Simulation summary

compound  symmetry  system  method  remark  ΔHf [eV/atom]  measured
Pb2NbTiO6  P4mm  -  DFT (PBEsol)  -  -2.26  -
TaNbO5  Cmcm  -  DFT (r2SCAN)  -  -2.86  -
BaSrCd4Si4  Cm  -  DFT (PBEsol)  -  -0.20  -
rock-salt SiC  Fm-3m  -  DFT (PBEsol)  -  0.38  SiC (cubic, beta, F-43m): formation enthalpy = -65.3 kJ/mol (298.15 K)
Fe5Co4Ni  P4/mmm  -  RPBE  doubtful: it includes the strain energy of another functional's geometry  -0.02  -
In2GaSb2As  Imm2  -  DFT (PBEsol)  -  -0.11  -
AuFeTe2  P-3m1  -  PET-OMat-S (machine-learned potential)  -  0.06  -
VWO5  Amm2  -  DFT (r2SCAN)  doubtful: it includes the strain energy of another functional's geometry  -2.35  -
HfGeO4  P-421m  -  PW91  doubtful: it includes the strain energy of another functional's geometry  -2.49  -
WTeO6  -  atomically thin sheet  DFT (PBE)  -  -1.27  -
Sc2GaAlN4  Imm2  -  PET-MAD-S 1.6 (machine-learned potential)  -  -1.43  -
Sr3Co3Cu5Cd4  P63mc  -  DFT (PBE)  -  0.06  -